First-principles data

Task: estimate the rev-vdW-DF2 result for an ordered monolayer of the carboxylic acid C5H10O2 (R-COOH → RCOO* + ½ H2, R = butyl) on pristine TiN(100) (4.48 molecules per nm², 2 per cell) (remark: this kind of calculation missed its lab check).
Answer: monolayer thickness d between the uppermost atoms of the uncoated substrate and of the molecules, neglecting H 6.7 Å

Q: What does rev-vdW-DF2 give for an ordered monolayer of the phosphonic acid C6H7O3P (R-PO(OH)2 → RPO3H* + ½ H2, R = phenyl) on pristine (110) facet of Mo (3.58 molecules per nm², 1 per cell) (remark: this kind of calculation missed its lab check)?
A: The monolayer thickness d between the uppermost atoms of the uncoated substrate and of the molecules, neglecting H is 6.6 Å.

Task: estimate the rev-vdW-DF2 result for an ordered monolayer of the phosphonic acid C11H26NO3P (R-PO(OH)2 → RPO3H* + H*, R = 11-aminoundecyl, H* on a surface anion) on clean (-111) surface of monoclinic HfO2 (2.29 molecules per nm², 1 per cell) (remark: this kind of calculation missed its lab check; protons moved, so the layer isn't quite the equation's product).
Answer: monolayer thickness d between the uppermost atoms of the uncoated substrate and of the molecules, neglecting H 8.3 Å

Task: estimate the rev-vdW-DF2 result for an ordered monolayer of the carboxylic acid C12H24O2 (R-COOH → RCOO* + ½ H2, R = undecyl) on bare Cu(100) (3.94 molecules per nm², 1 per cell) (remark: this kind of calculation missed its lab check).
Answer: monolayer thickness d between the uppermost atoms of the uncoated substrate and of the molecules, neglecting H 11.9 Å

Task: estimate the rev-vdW-DF2 result for an ordered monolayer of the phosphonic acid C11H25O4P (R-PO(OH)2 → RPO3H* + ½ H2, R = 11-hydroxyundecyl) on pristine (0001) facet of Co (3.17 molecules per nm², 1 per cell) (remark: this kind of calculation missed its lab check).
Answer: monolayer thickness d between the uppermost atoms of the uncoated substrate and of the molecules, neglecting H 11.2 Å

Task: estimate the rev-vdW-DF2 result for an ordered monolayer of the alcohol C10H5F17O (R-OH → RO* + H*, R = 1H,1H,2H,2H-perfluorodecyl, H* on a surface anion) on α-Al2O3 (surface orientation (0001), no adsorbates) (3.41 molecules per nm², 2 per cell) (remark: this kind of calculation missed its lab check).
Answer: monolayer thickness d between the uppermost atoms of the uncoated substrate and of the molecules, neglecting H 12.6 Å

Task: estimate the rev-vdW-DF2 result for an ordered monolayer of the alkyne C20H38 (Si-H* + R-C≡CH → Si-CH=CHR*, R = octadecyl) on H-passivated Si(100)-2×1 surface with H–Si–Si–H dimers (3.38 molecules per nm², 2 per cell) (remark: this kind of calculation missed its lab check).
Answer: monolayer thickness d between the uppermost atoms of the uncoated substrate and of the molecules, neglecting H 15.1 Å

Q: What does rev-vdW-DF2 give for an ordered monolayer of the alkyne C6H10 (R-C≡CH → RCC* + ½ H2, R = butyl) on bare W(110) (3.54 molecules per nm², 1 per cell) (remark: this kind of calculation missed its lab check)?
A: The monolayer thickness d between the uppermost atoms of the uncoated substrate and of the molecules, neglecting H is 5.4 Å.

Task: estimate the rev-vdW-DF2 result for an ordered monolayer of the thiol C4H10S (R-SH → RS* + H*, R = butyl, H* on a surface anion) on bare rutile TiO2(110) (3.49 molecules per nm², 2 per cell) (remark: this kind of calculation missed its lab check; sensitive to the slab's thickness; protons moved, so the layer isn't quite the equation's product).
Answer: monolayer thickness d between the uppermost atoms of the uncoated substrate and of the molecules, neglecting H 4.4 Å

Q: What does rev-vdW-DF2 give for an ordered monolayer of the thiol C2H6S (R-SH → RS* + ½ H2, R = ethyl) on pristine (0001) facet of Ru (4.54 molecules per nm², 2 per cell) (remark: this kind of calculation missed its lab check)?
A: The monolayer thickness d between the uppermost atoms of the uncoated substrate and of the molecules, neglecting H is 3.8 Å.

Task: estimate the rev-vdW-DF2 result for an ordered monolayer of the amine C6H7N (R-NH2 → RNH2*, R = phenyl) on pristine Cu2O(111) (3.23 molecules per nm², 1 per cell) (remark: this kind of calculation missed its lab check; a non-stoichiometric surface may be more stable; includes a rearrangement of the surface).
Answer: monolayer thickness d between the uppermost atoms of the uncoated substrate and of the molecules, neglecting H 3.9 Å